Computed values

Q: What does r²SCAN + SOC give for Ba2ScO3F (P4/nmm, no. 129)?
A: The valence-band spin splitting is 0.00 meV, the valence-band spin-splitting coefficient α is 0.00 eV Å, the spin-orbit-induced spin splitting in the conduction band is 0.00 meV and the conduction band spin splitting parameter α_c is 0.00 eV Å.

Q: What does r²SCAN + SOC give for Cs4SnS4 (P4_2/nmc, no. 137)?
A: The valence-band spin splitting is 0.00 meV, the valence-band spin-splitting coefficient α is 0.00 eV Å, the spin-orbit-induced spin splitting in the conduction band is 0.00 meV and the conduction band spin splitting parameter α_c is 0.00 eV Å.

Task: estimate the r²SCAN + SOC result for Y2O2(SO4) (I-42m, no. 121).
Answer: valence-band spin splitting 0.00 meV and spin-orbit-induced spin splitting in the conduction band 0.00 meV

Q: What does r²SCAN + SOC give for NaLiHgBr4 (Imma, no. 74)?
A: The valence-band spin splitting is 0.00 meV, the valence-band spin-splitting coefficient α is 0.00 eV Å, the spin-orbit-induced spin splitting in the conduction band is 0.00 meV and the conduction band spin splitting parameter α_c is 0.00 eV Å.

Q: What does r²SCAN + SOC give for Zn2GaAsO6 (C2/c)?
A: The valence-band spin splitting is 0.00 meV, the valence-band spin-splitting coefficient α is 0.00 eV Å, the spin-orbit-induced spin splitting in the conduction band is 0.00 meV and the conduction band spin splitting parameter α_c is 0.00 eV Å.

Task: estimate the r²SCAN + SOC result for CsK3Au4 (R-3m, no. 166).
Answer: valence-band spin splitting 0.00 meV, valence-band spin-splitting coefficient α 0.00 eV Å, spin-orbit-induced spin splitting in the conduction band 0.00 meV and conduction band spin splitting parameter α_c 0.00 eV Å

Task: estimate the r²SCAN + SOC result for Ca6Pb2NF (Fm-3m, no. 225).
Answer: valence-band spin splitting 0.00 meV, valence-band spin-splitting coefficient α 0.00 eV Å, spin-orbit-induced spin splitting in the conduction band 0.00 meV and conduction band spin splitting parameter α_c 0.00 eV Å

Task: estimate the r²SCAN + SOC result for C9H11NO6S (P-1, no. 2).
Answer: valence-band spin splitting 0.00 meV, valence-band spin-splitting coefficient α 0.00 eV Å, spin-orbit-induced spin splitting in the conduction band 0.00 meV and conduction band spin splitting parameter α_c 0.00 eV Å

Q: What does r²SCAN + SOC give for rock-salt TlI?
A: The valence-band spin splitting is 0.00 meV, the valence-band spin-splitting coefficient α is 0.00 eV Å, the spin-orbit-induced spin splitting in the conduction band is 0.00 meV and the conduction band spin splitting parameter α_c is 0.00 eV Å.

Q: What does r²SCAN + SOC give for CsLi6TaO6 (R-3m, no. 166)?
A: The valence-band spin splitting is 0.00 meV, the valence-band spin-splitting coefficient α is 0.00 eV Å, the spin-orbit-induced spin splitting in the conduction band is 0.00 meV and the conduction band spin splitting parameter α_c is 0.00 eV Å.

Task: estimate the r²SCAN + SOC result for CsWF7 (Pa-3).
Answer: valence-band spin splitting 0.00 meV, valence-band spin-splitting coefficient α 0.00 eV Å, spin-orbit-induced spin splitting in the conduction band 0.00 meV and conduction band spin splitting parameter α_c 0.00 eV Å

Q: What does r²SCAN + SOC give for InGa2AlO6 (C2/c)?
A: The valence-band spin splitting is 0.00 meV, the valence-band spin-splitting coefficient α is 0.00 eV Å, the spin-orbit-induced spin splitting in the conduction band is 0.00 meV and the conduction band spin splitting parameter α_c is 0.00 eV Å.

Q: What does r²SCAN + SOC give for Sr5Mo2P7 (P-1, no. 2)?
A: The valence-band spin splitting is 0.00 meV, the valence-band spin-splitting coefficient α is 0.00 eV Å, the spin-orbit-induced spin splitting in the conduction band is 0.00 meV and the conduction band spin splitting parameter α_c is 0.00 eV Å.

Task: estimate the r²SCAN + SOC result for Cs2RbGe2Cl7 (C2/m, no. 12).
Answer: valence-band spin splitting 0.00 meV, valence-band spin-splitting coefficient α 0.00 eV Å, spin-orbit-induced spin splitting in the conduction band 0.00 meV and conduction band spin splitting parameter α_c 0.00 eV Å

Task: estimate the r²SCAN + SOC result for Cd2BrCl3 (Pm, no. 6).
Answer: valence-band spin splitting 15 meV, valence-band spin-splitting coefficient α 0.34 eV Å, spin-orbit-induced spin splitting in the conduction band 0.00 meV and conduction band spin splitting parameter α_c 0.07 eV Å

Task: estimate the r²SCAN + SOC result for Cs3Na2SnP3 (Cmce, no. 64).
Answer: valence-band spin splitting 0.00 meV, valence-band spin-splitting coefficient α 0.00 eV Å, spin-orbit-induced spin splitting in the conduction band 0.00 meV and conduction band spin splitting parameter α_c 0.00 eV Å